Computed values

With r²SCAN molecular dynamics, we obtain for one impact of a neutral 50 eV Ar atom on free sheet of graphene (incident at 55° from the normal, on a line that passes 1.92 Å from C at the top and 1.27 Å from C at the top, slab at 0 K, depths below the host's highest atom, negative above it) (remark: one trajectory, not a mean) a depth of the projectile at t = 0.8 fs of -3.40 Å, a depth of the projectile at t = 5 fs of -3.03 Å, a depth of the projectile at t = 9.2 fs of -2.66 Å, a depth of the projectile at t = 13.4 fs of -2.29 Å, a depth of the projectile at t = 17.6 fs of -1.94 Å and a depth of the projectile at t = 21.9 fs of -1.63 Å.
With r²SCAN molecular dynamics, we obtain for one impact of a neutral 50 eV Ar atom on dimerized Si(100) (2×1) with a single Br chemisorbed on every dimer atom (incident at 30° from the normal, on a line that passes 1.79 Å from Br 2.1 Å above the top and 1.40 Å from Si at the top, slab at 0 K, depths below the host's highest atom, negative above it) (remark: one trajectory, not a mean) a depth of the projectile at t = 26.7 fs of -2.75 Å, a depth of the projectile at t = 31.2 fs of -2.32 Å, a depth of the projectile at t = 47.9 fs of -0.82 Å, a depth of the projectile at t = 192.5 fs of -0.16 Å, a depth of the projectile at t = 322.7 fs of -2.91 Å and a depth of the projectile at t = 418.1 fs of -5.32 Å.
Calculations on one impact of a neutral 75 eV Ar atom on pristine Ru(0001) (normal impact on a slab at 0 K, aimed 0.1 Å off center in the widest gap between top atoms, with top Ru atoms 1.46 and 1.58 Å off the incident axis, signed depth from the topmost host atom, negative outward) with r²SCAN molecular dynamics (remark: one trajectory, not a mean) yield a depth of the projectile at t = 22.5 fs of 0.01 Å, a depth of the projectile at t = 27.3 fs of 0.65 Å, a depth of the projectile at t = 30.5 fs of 0.91 Å, a depth of the projectile at t = 40 fs of 0.54 Å, a depth of the projectile at t = 62.2 fs of -0.78 Å and a depth of the projectile at t = 92.5 fs of -2.72 Å.
With r²SCAN molecular dynamics, we obtain for one impact of a neutral 50 eV Ar atom on amorphous Al2O3 (bare surface) (incidence ⊥ surface, O 0.79 Å off the incident axis at depth 0.6 Å, Al 0.88 Å off it at depth 1.2 Å, slab T = 0 K, depth from the top host atom (+ below, − above)) (remark: one trajectory, not a mean; a learned potential made the glass) a depth of the projectile at t = 0.8 fs of -2.62 Å, a depth of the projectile at t = 5 fs of -1.97 Å, a depth of the projectile at t = 9.2 fs of -1.32 Å, a depth of the projectile at t = 13.4 fs of -0.70 Å, a depth of the projectile at t = 19 fs of -0.03 Å and a depth of the projectile at t = 20 fs of 0.06 Å.